Computed values

The reaction MoCl5 → MoCl4* + Cl* on bare (111) face of rhodium (supercell area of 0.99 nm²) was studied in r2SCAN+rVV10 (remark: r2SCAN+rVV10's magnetism here may be an artefact), where its atoms-in-molecules (AIM) charge of the reacting Rh atom at the transition state equals 0.09 e, its atoms-in-molecules (AIM) charge of the reacting Mo atom at the transition state equals 1.58 e and its atoms-in-molecules (AIM) charge of the reacting Cl atom at the transition state equals -0.44 e.